Simulation summary

compound  space group  case  theory  remark  result
Rh2ZrSc  #225  -  hybrid DFT (HSE06)  -  density of states within about 0.4 eV of the Fermi level 0.615 states/eV per atom
TiPt3Te8  P-3m1  Sb substituting for Pt (site 1 of 2), 1 in 12  rVV10  -  density of states within about 0.4 eV of the Fermi level 0.535 states/eV per atom
MnScSi  #129  -  MACE-MPA-0 (machine-learned potential)  -  lowest optical phonon at the zone centre (negative if imaginary) 143.9 cm⁻¹
Zn2Cd2La4SbP3O4  #42  -  DFT (PBEsol)  -  computed band gap 0.67 eV
NiHf2Ge2  #12  -  DFT (PBEsol)  -  elastic Debye temperature 351.4 K
NbZrNO3  #4  (100) surface, thickness t = 14.9 Å  OFR2  doubtful: it includes the strain energy of another functional's geometry  surface energy 1.35 J/m²
WTi2Si2  #127  -  DFT (PBEsol)  -  energy of formation -0.74 eV per atom
perovskite GaYO3  -  (100) surface, thickness t = 11.1 Å  DFT (LDA)  doubtful: it includes the strain energy of another functional's geometry  surface energy 1.58 J/m²